Simulation summary

| compound | symmetry | system | method | remark | result |
|---|---|---|---|---|---|
| monoclinic HfO2(001) between Ti3AlC(001) electrodes | - | Ti atom (bonded to 1 O at 2.15 Å, 1 C at 2.15 Å, 1 B at 2.23 Å and 2 Al at 2.78 to 2.88 Å; bonded to the added B; in the electrode's outer plane) at interstitial B (0.6 Å outside the electrode's outer plane) in a stack | r2SCAN ΔSCF | atoms' shifts narrowly missed their lab check; one small model of the interface; the stack's own moments are left out | Ti 2p3/2 core-electron binding energy (CEBE) from the Fermi level, with one-line calibration to experiment 454.46 eV; ΔBE of Ti 2p (reference: mean line inside the electrode, defect absent) 0.28 eV |
| wurtzite ZnO with Ca on 25% of the cation sites | - | (0001) film at +2% biaxial strain, one quasi-random Zn36Ca12O48 cell, uniform polarization reversal through the layered hexagonal structure | HSE06 on r2SCAN+rVV10 geometries | not checked against measurements | transition-state energy for polarization switching, relative to the initial polar state 121.0 meV per formula unit |
| β-Ga2O3 (010) surface without adsorbates | - | C atom (in C2H6Al; bonded to 3 H and Al, and to Ga of the surface) of reacted AlMe3 (split into C2H6Al (on Ga and O) and CH3 (on Ga)), 0.73 nm⁻² coverage | r2SCAN on r2SCAN+rVV10 geometries | the surface is metastable, as it has a lower form; other products may be lower | ground-state QTAIM charge of C -0.85 e; Bader charge on C in the core-hole state, including the charge of the hole -1.43 e; Bader electrons gained by the adsorbate upon core-hole creation (overestimates the charge transfer) 0.29 |
| CH2CCH2* → CH2CCH* + H* on Co(0001) | - | - | RPBE//rev-vdW-DF2 | the program warned about an electronic state; the saddle is mainly another motion than the bond's breaking | activation energy from the adsorbed reactant 0.29 eV |
| RhAl (rhodium aluminide) | Pm-3m, no. 221 | S trapped at a vacancy of Al, 8 Rh and 5 Al around the sulfur atom | RPBE on rescaled r2SCAN geometries | not checked against measurements; the small cell strains the interstitial, raising its energy | binding energy Eb between the vacancy and the S interstitial (zero-point vibrations omitted, positive if binding is favourable) 3.13 eV; Eb(S–vacancy) for interstitial S (positive = bound, incl. r²SCAN ZPE) 3.17 eV |
| amorphous Ga-Zn oxide (Ga:Zn = 5:1) | - | O atom (bonded to 3 Ga; 3.59 Å from the defect) at interstitial H (charge +1; as a hydroxyl; nearest metals Ga at 2.3 Å, Ga at 2.3 Å, Ga at 2.5 Å, Ga at 3.3 Å and Ga at 3.3 Å) | DFT (r2SCAN) | not checked against measurements; a learned potential made the glass; without the cell's charged background, about 0.2 eV higher per unit of positive charge; with the core hole its sign may differ | initial-state O 1s core-level binding energy shift relative to the O average in the defect-free film 0.74 eV; initial-state contribution to the O 1s binding energy shift, referenced to the same atom with no defect present 0.02 eV |
| surface reaction HI* + O* → OH* + I* on the Al-terminated Ni2Al3(10-11) surface | - | - | harmonic transition-state theory on RPBE//rev-vdW-DF2 | - | log₁₀(k1/s⁻¹), forward step, per site with θ = 1 for each adsorbed reactant, T = 200 °C 10.0; log₁₀(k1/s⁻¹), forward step, per site with θ = 1 for each adsorbed reactant, T = 300 °C 10.4; log₁₀(k1/s⁻¹), forward step, per site with θ = 1 for each adsorbed reactant, T = 400 °C 10.6; log10(k_rev/s⁻¹) at 300 °C, per site at unit coverages -2.2 |
| interstitially incorporated Ga in amorphous Ti42Si8N50 | - | largest interstitial voids as initial sites, relaxed, arithmetic mean over sites | DFT (r2SCAN) | a learned potential made the glass | atoms-in-molecules (AIM) charge on Ga in its relaxed site 0.27 e; volume enclosed by the zero-flux surfaces around Ga at its equilibrium site 16.9 Å3; μ(Ga) at the equilibrium site 0 Bohr magnetons; minimum interatomic distance to Ga at its resting site 2.11 angstrom |
| 3C-SiC (F-43m) with Zn on 3.12% of the C sites (1.5×10²¹ cm⁻³) | - | periodic array of neutral dopants, at the undoped r2SCAN lattice, no spin-orbit coupling | DFT (r2SCAN) | not checked against measurements | total spin moment per impurity 2.01 Bohr magnetons; Zn local moment 0.39 Bohr magnetons; magnetic moment on the ligands of Zn 0.41 Bohr magnetons |
| zinc-blende InP | F-43m | O on P's site next to S on P's site, charge +1, spin 1/2, about Cs symmetry, nucleus: In with 1 O at 2.31 Å and 3 P at 2.56 to 2.58 Å, 3.73 Å from the atom with the most spin | hybrid DFT (HSE06) | this charge is never the stable one; the isotropic part lacks core polarization | A(¹¹⁵In) principal value (smallest in magnitude) 382 MHz; ¹¹⁵In A-tensor principal component (middle in magnitude) 382 MHz; largest-magnitude principal value of the ¹¹⁵In hyperfine tensor 451 MHz |
| baddeleyite-type hafnium(IV) oxide | - | pair made of a missing O atom and a Sr-on-Hf substitution, charge -1, spin 1/2, on the O site with 3 Hf at a mean 2.08 Å, about C1 symmetry, nucleus: Hf with 6 O at 1.98 to 2.24 Å, 3.56 Å from the atom with the most spin | DD-PBE0 on HSE06 geometries | hardly checked against measurements for such a metal; the orbital term is left out, and may be large; the isotropic part lacks core polarization | ¹⁷⁷Hf isotropic hyperfine parameter a_iso 130 MHz; dipolar ¹⁷⁷Hf hyperfine coupling constant T (A∥ = a_iso + 2T) 12.0 MHz |
| OH-terminated α-cristobalite SiO2(101) with 4.9 single Si-OH groups per nm² | - | band of the Hf-O stretch of O bonded to Hf and Si (mixed with the Si-O stretch of O bonded to Hf and Si; one mode per cell) at the reacting site after the step Hf-O-H* + SiH3(NiPr2) → Hf-O-SiH3* + HNiPr2 (earlier: HfCl4 binds at O-H and loses Cl as HCl, then H2O replaces the grafted group's Cl with OH, releasing HCl (three times)), 1.6 nm² surface cell | DFT (PBEsol) | such values missed their lab check in r2SCAN+rVV10; the product may have lower forms; less sure, as it couples to atoms that were held | harmonic frequency 382 cm-1 |
| InP (F-43m) with Sb on 3.12% of the P sites (6.1×10²⁰ cm⁻³) | - | periodic array of neutral dopants, at the undoped r2SCAN+rVV10 lattice, no spin-orbit coupling | HSE06 on r2SCAN geometries | not checked against measurements | doped-to-undoped conduction band velocity ratio at the filling level for one electron per dopant, corrected for supercell band folding 1.01; Bloch spectral weight of the unfolded CB where EF would lie if each dopant donated one electron 97 %; contribution of antimony orbitals to the conduction band at the hypothetical Fermi surface for one electron per dopant 0.9 %; projection of the pristine host conduction band onto the atom the dopant replaces, at the Fermi energy assuming one electron per dopant 1.3 % |
| bare Si(001)-2×1 | - | band of the O-H stretch of OH bonded to Si (one mode per cell) at the reacting site after the step H2O(g) → OH* + H* (at the two atoms of one dimer (bare Si and bare Si)), 2.4 nm² surface cell | r2SCAN+rVV10 | not checked against measurements; the product may have lower forms | infrared intensity I⊥ (per cell, field perpendicular to the surface plane) 15 km/mol |
| bare tetragonal SrTiO3(001), TiO2-ended | - | ordered monolayer of the sulfonic acid C4H10O3S (R-SO3H → RSO3* + H*, R = butyl, H* on a surface anion), areal density 2.2 nm⁻², 2-molecule supercell | optB88-vdW on rev-vdW-DF2 geometries | not checked against measurements | average reaction energy per adsorbate (uncoated surface and gas as reference, negative = favourable) -3.22 eV |
| Mo (molybdenum) | Im-3m, no. 229 | B-N pair (interstitial B and interstitial N), supercell with 108 lattice sites | DFT (r2SCAN) | - | B–N distance in the lowest-energy configuration found 3.66 angstrom |
| Si-on-C substitution near the SiO2/4H-SiC interface in polar-face model 3 | - | 3.0 Å inside 4H-SiC from interface 2, where its C face (000-1) meets SiO2, site bonded to 4 Si | hybrid DFT (HSE06) | one site in one model | total spin moment in charge state +2 2 Bohr magnetons; nearest-neighbour distance of the Si atom (Si–C), q = +2 1.846 angstrom; IAO charge on the silicon atom (q = +2) 0.36 e; maximum on-site spin moment from Hirshfeld partitioning, on Si, charge state +2 0.51 Bohr magnetons |
| CH3CH2I on EtCp-precovered Rh(111) (1.9 EtCp/nm²) | - | supercell area of 1.57 nm² | optB88-vdW//rev-vdW-DF2 | the same calculation in rev-vdW-DF2 missed its lab check on clean surfaces | adsorption energy (negative values indicate binding) -1.17 eV |
| amorphous InGaZnO4 of low density (4.75 g/cm³) | - | In atom (neighbours O at 2.09, 2.10, 2.14, 2.21 and 2.22 Å; nearest metal Ga at 2.99 Å; 3.76 Å from the defect) at an O vacancy with one H 3.1 Å away (charge 0; as H on metal; the missing O was bonded to 1 In, 1 Ga and 1 Zn; the metals nearest to the vacant site are In at 1.7 Å, Zn at 2.2 Å, Zn at 3.2 Å, In at 3.4 Å and Ga at 3.4 Å) | LAK on r2SCAN geometries | not checked against measurements; a learned potential made the glass; the isotropic part lacks core polarization; this form is never the stable one in HSE06 | Fermi contact term for ¹¹⁵In 106 MHz; ¹¹⁵In A-tensor principal value (smallest by absolute value) 103 MHz; ¹¹⁵In HFCC (intermediate-magnitude principal component) 104 MHz; largest-magnitude principal value of the ¹¹⁵In hyperfine tensor 112 MHz |
| product complex of the gas-phase protolysis ScCp2Cl + HBr → ScCp2Br + HCl | - | singlet spin state | PBE0-D3(BJ)//ωB97X-D3(BJ) | not checked against measurements | ΔH(298 K) relative to separated reactants -51.5 kJ/mol |
| α-aluminum(III) oxide | R-3c, no. 167 | Pt at an interstitial site, charge state -1, total spin 1/2, approximate point group C1 | hybrid DFT (HSE06) | this charge is never the stable one | net spin magnetization summed over all Al sites 0.21 electrons; net spin magnetization summed over all O sites 0.57 electrons; net spin magnetization summed over all Pt sites 0.22 electrons |
| N_O in amorphous Ga-Zn oxide (Ga:Zn = 1:1) | - | - | DFT (r2SCAN) | a learned potential made the glass; not checked against measurements, and a related check on crystals missed; a single hole may be bound too weakly | SD of the (+1/0) CTL over sites 0.38 eV; SD of the (0/-1) CTL over sites 0.27 eV; site-to-site standard deviation of the charge transition level ε(+1/0) relative to the VBM 0.33 eV; site-to-site standard deviation of the charge transition level ε(0/-1) relative to the VBM 0.27 eV |
| a-In-Zn-O (cation ratio In:Zn = 1:5) | - | Zn atom (bonded to 3 O; 3.02 Å from the defect) at an O vacancy with one H 3.5 Å away (charge -1; as H on metal; the missing O was bonded to 1 In and 3 Zn; the metals nearest to the vacant site are In at 1.6 Å, Zn at 1.9 Å, Zn at 2.6 Å, Zn at 2.6 Å and Zn at 3.0 Å) | LAK on r2SCAN geometries | such values missed their lab check; a learned potential made the glass; metals trap two of the electrons, and in HSE06 such forms are almost never as stable as charge +1; includes a lasting rearrangement of the glass | C_Q (e²qQ/h) of ⁶⁷Zn 53.5 MHz |
| MoI4 adsorbed on the Si-terminated Mo3Si(110) surface precovered with 8.9 Si atoms/nm² | - | supercell area of 1.35 nm² | r2SCAN+rVV10//rev-vdW-DF2 | the same calculation in rev-vdW-DF2 missed its lab check on clean surfaces | adsorption energy (negative values indicate binding) -2.71 eV |
| fcc Ir symmetric tilt Σ5 (310)/[001] GB with Sn solute | - | Ir substitutional site, 2.9 Å off the boundary plane, 1 solute/0.94 nm² | DFT (r2SCAN) | this method missed its lab check | dopant or impurity segregation energy, bulk Ir substitutional site as zero (negative if trapped) 0.05 eV |
| amorphous In-Ga-Zn-O (In:Ga:Zn = 10:1:1) | - | In atom (with a share of the trapped electrons; neighbours O at 2.06, 2.21, 2.22, 2.24 and 2.29 Å; nearest metal In at 3.03 Å; 2.75 Å from the defect) at interstitial H (charge -1; as a hydroxyl; nearest metals Zn at 2.5 Å, In at 2.6 Å, In at 2.8 Å, In at 2.9 Å and In at 3.3 Å) | r2SCAN ΔSCF | not checked against measurements; a learned potential made the glass; it may ionize in a larger cell; metals trap two of the electrons, and in HSE06 such forms are almost never as stable as charge +1; without the cell's charged background, about 0.2 eV higher per unit of positive charge | In 3d core-level binding energy shift relative to the In average in the defect-free film -0.38 eV |
| clean m-ZrO2(-111) | - | recoil ejection of O from the surface, PKA: outermost O, 2 O-Zr bonds to the surface, polar angle 25° from the outward normal, random unblocked azimuth, 1.33 nm² cell, 0 K | DFT (r2SCAN) | not checked against measurements | energy required to fully detach neutral O without re-optimisation of any atomic positions 9.42 eV |
| amorphous In-Ga-Zn-O (In:Ga:Zn = 2:3:1) | - | Ga atom (bonded to 5 O; to 4 O without the defect; 2.47 Å from the defect) at interstitial H (charge -1; as a hydroxyl; nearest metals Ga at 2.5 Å, In at 2.7 Å, Ga at 2.9 Å, In at 2.9 Å and Ga at 3.1 Å) | DFT (r2SCAN) | such values missed their lab check; a learned potential made the glass; metals trap two of the electrons, and in HSE06 such forms are almost never as stable as charge +1 | ⁷¹Ga quadrupolar coupling constant C_Q 27.8 MHz; asymmetry parameter η of the electric field gradient tensor 0.74 |
| clean (0001) surface of the β polymorph of Si3N4 | - | band of the rock of CH3 bonded to Si (the 2nd highest in wavenumber of 3 such; 3 modes per cell) at the reacting site after the step SiMe3(NMe2) → SiMe3* + NMe2*, 1.5 nm² surface cell | DFT (PBEsol) | not checked against measurements; the product may have lower forms | infrared intensity I⊥ (per cell, field perpendicular to the surface plane) 6.9 km/mol |
| amorphous In-Ga-Zn-O (In:Ga:Zn = 2:1:3) | - | O atom (bonded to 2 In, 1 Ga and 1 Zn; 2.53 Å from the defect) at interstitial H (charge -1; as a hydroxyl; nearest metals Ga at 2.3 Å, In at 2.7 Å, Zn at 2.7 Å, In at 2.9 Å and In at 3.0 Å) | DFT (r2SCAN) | such values missed their lab check; a learned potential made the glass; the structure isn't a minimum in HSE06; it may ionize in a larger cell; metals trap two of the electrons, and in HSE06 such forms are almost never as stable as charge +1 | C_Q (e²qQ/h) of ¹⁷O 2.57 MHz; asymmetry parameter η of the electric field gradient tensor 0.81 |
| O-site N with added H close to the a-Al2O3/a-InGaZnO4 interface | - | within non-crystalline InGaZnO4, 6.6 Å from interface no. 2 | hybrid DFT (HSE06) | one site in one model; the passivant doesn't stay bonded at the defect; this method missed its lab check | A_iso(14N) of the atom with the highest spin population, q = +4 25.1 MHz |
| HfZrO4 | Pc | W on Hf's site, polar orthorhombic phase, Hf and Zr in alternate (001) planes, charge 0, spin 1, about C1 symmetry, nucleus: Zr with 7 O at 2.04 to 2.26 Å, 3.44 Å from the atom with the most spin | hybrid DFT (HSE06) | not checked against measurements | ⁹¹Zr quadrupole coupling constant CQ 20.0 MHz; ηQ 0.72 |